Calculated properties

r²SCAN gives V13Cr3 (Amm2) an average Bader charge of V of 0.11 e and an average Bader charge of Cr of -0.48 e.

r²SCAN gives AgC₂N₅ (P2₁/c) an average Bader charge of Ag of 0.70 e, an average Bader charge of C of 1.07 e and an average Bader charge of N of -0.57 e.

r2SCAN+rVV10 gives Cs₃I₂Cl (P-3m1) an average Bader charge of Cs of 0.83 e, an average Bader charge of I of -0.81 e and an average Bader charge of Cl of -0.86 e.

r²SCAN gives BaCu4Se4 (I4/m) an average Bader charge of Ba of 1.46 e, an average Bader charge of Cu of 0.40 e and an average Bader charge of Se of -0.77 e.

r2SCAN+rVV10 gives EuFrPS₄ (P2₁/m) an average Bader charge of Fr of 0.85 e, an average Bader charge of Eu of 1.52 e, an average Bader charge of P of 1.58 e and an average Bader charge of S of -0.99 e.

r2SCAN+rVV10 gives ordered Cd₀.₅Zn₀.₅Se (Pmn2₁) an average Bader charge of Cd of 0.81 e, an average Bader charge of Zn of 0.84 e and an average Bader charge of Se of -0.82 e.

r²SCAN gives wurtzite boron monophosphide an average Bader charge of B of 0.63 e and an average Bader charge of P of -0.63 e.

r²SCAN gives YSc3(BO3)4 (R32) an average Bader charge of Y of 2.34 e, an average Bader charge of Sc of 2.18 e, an average Bader charge of B of 2.42 e and an average Bader charge of O of -1.55 e.

r²SCAN predicts that Ti6CoRh5 (Cmmm) has an average Bader charge of Ti of 1.42 e, an average Bader charge of Co of -0.87 e and an average Bader charge of Rh of -1.53 e.

r²SCAN predicts that Ag2ZrF7 (C2/c) has an average Bader charge of Ag of 1.09 e, an average Bader charge of Zr of 2.88 e and an average Bader charge of F of -0.72 e.

r²SCAN gives Au₆Pd₅Mg (Cmmm) an average Bader charge of Mg of 1.65 e, an average Bader charge of Pd of -0.03 e and an average Bader charge of Au of -0.25 e.

r²SCAN predicts that HfAc₂P₂N₆ (R-3m) has an average Bader charge of Ac of 2.15 e, an average Bader charge of Hf of 2.55 e, an average Bader charge of P of 2.77 e and an average Bader charge of N of -2.06 e.

r²SCAN predicts that Al₂GaSc₂ (Amm2) has an average Bader charge of Sc of 1.34 e, an average Bader charge of Ga of -1.81 e and an average Bader charge of Al of -0.43 e.

r2SCAN+rVV10 gives CmH₂Br (R-3m) a Bader partial charge averaged over Cm sites of 1.81 e, an average Bader charge of H of -0.59 e and an average Bader charge of Br of -0.62 e.

r²SCAN predicts that Co₆CaP₄ (P-6m2) has an average Bader charge of Ca of 1.31 e, an average Bader charge of Co of 0.17 e and an average Bader charge of P of -0.59 e.

r²SCAN predicts that Ta₃CoS₆ (P6₃22) has an average Bader charge of Co of 0.88 e, an average Bader charge of Ta of 1.72 e and an average Bader charge of S of -1.01 e.

r²SCAN gives Ba₃NF₃ (P2₁/m) an average Bader charge of Ba of 1.50 e, an average Bader charge of N of -1.87 e and an average Bader charge of F of -0.87 e.

r²SCAN predicts that AlAgSi₃O₈ (P-1) has an average Bader charge of Ag of 0.74 e, an average Bader charge of Al of 2.59 e, an average Bader charge of Si of 3.35 e and an average Bader charge of O of -1.67 e.

r2SCAN+rVV10 predicts that SrLaAuTe3 (Pnma) has an average Bader charge of Sr of 1.49 e, an average Bader charge of La of 1.73 e, an average Bader charge of Au of -0.55 e and an average Bader charge of Te of -0.89 e.

r2SCAN+rVV10 gives ThRb₂I₄Cl₂ (C2/m) an average Bader charge of Rb of 0.86 e, an average Bader charge of Th of 2.38 e, an average Bader charge of I of -0.67 e and an average Bader charge of Cl of -0.72 e.

r2SCAN+rVV10 gives C₁₄H₉NOS (P2₁) an average Bader charge of C of 0.11 e, an average Bader charge of H of 0.09 e, an average Bader charge of O of -1.18 e, an average Bader charge of N of -1.27 e and an average Bader charge of S of 0.11 e.

r²SCAN gives LaMnInS3 (Pnma) an average Bader charge of La of 1.93 e, an average Bader charge of Mn of 1.16 e, an average Bader charge of In of 0.67 e and an average Bader charge of S of -1.25 e.

r²SCAN gives AlYBa₂O₅ (P2₁/c) an average Bader charge of Ba of 1.55 e, an average Bader charge of Y of 2.20 e, an average Bader charge of Al of 2.54 e and an average Bader charge of O of -1.57 e.

r2SCAN+U gives Mn₂Li₂OF₆ (P-1) an average Bader charge of Li of 0.92 e, an average Bader charge of Mn of 1.96 e, an average Bader charge of O of -1.11 e and an average Bader charge of F of -0.78 e.